DFT results

DFT-r2SCAN gives the 24 Zn atoms in InGaZnO<sub>4</sub> in the amorphous phase (defect-free quenched configuration #4) (remark: such values missed their lab check; a learned potential made the glass) an overall mean magnitude of the ⁶⁷Zn NMR quadrupolar coupling C_Q of 23.5 MHz and an average absolute ⁶⁷Zn NQCC (C_Q) across the 21 sites bonded to 4 O atoms of 22.4 MHz.